Computed values

Within r²SCAN+rVV10, C10H14CuIS2 [C2/m] is found to have a volume of 11.3 Å³/atom.
Within r²SCAN with HSE06 band edges, a nitrogen atom occupying a carbon lattice site in Al3ScC3 [P63/mmc] (defect at 2d (1/3, 2/3, 0.75), optimal synthesis conditions for its formation) (remark: further charges may be stable) is found to have a formation energy with Fermi level in mid gap of 0.06 eV.
Within r²SCAN+rVV10 with HSE06 band edges, a magnesium atom occupying a bismuth lattice site in α-Bi2O5Se [Aem2] (4c site (0.38, 0.25, 0.47)) (remark: further charges may be stable) is found to have a unpaired electrons (charge 0) of 1 and a unpaired electrons (charge -1) of 0.00.
Within r2SCAN, the (10-11) surface of Hf4NbC5 [R-3m] (ending in Hf over C, C and Nb) is found to have a work function of 4.20 eV.
An aluminum monovacancy in C54 Al2Ru was studied in DD-RSH-CAM, where its transition level above valence band (0/-1) equals 0.00 eV, its transition level below conduction band (0/-1) equals 0.36 eV, its transition level above valence band (-1/-2) equals 0.00 eV, its transition level below conduction band (-1/-2) equals 0.36 eV, its transition level above valence band (-2/-3) equals 0.02 eV and its transition level below conduction band (-2/-3) equals 0.35 eV.
K2SnCl4·H2O(001) [Pnma] (terminated by 2 Cl over 2 K) was studied in r2SCAN, where its computed gap at face equals 3.93 eV.
Within r2SCAN, Al2Mn3B2(010) [Cmmm] (terminated by half a plane of Mn over Al) is found to have a work function of 3.91 eV.
A zinc-on-sulfur antisite in Zn2OS [I-42d] (defect formation energy minimized over growth conditions) was studied in r²SCAN with HSE06 band edges, where its formation energy with Fermi level in mid gap equals 1.30 eV.
double perovskite NbCoSr2O6(111) [Fm-3m] (terminated by half a plane of Co over SrO3, from the bulk band edges) was studied in r²SCAN+U, where its electron affinity equals 2.72 eV.
Within r²SCAN+rVV10, the (010) surface of C10H15CaNO9P2 [P-1] (ending in 2 H (out of 3 H) over O, H, H (out of 3 H), H2O2, H, C2H and C4HO4, from the bulk band edges) is found to have an ionization energy of 6.33 eV.
The (010) surface of Sr2C3 [Fdd2] (ending in Sr over C) was studied in r2SCAN, where its outer atoms move out from slab middle (Sr) equals -0.11 Å.
Within r²SCAN+rVV10, ScTl3S3 [P21/m] is found to have a computed band gap of 0.89 eV.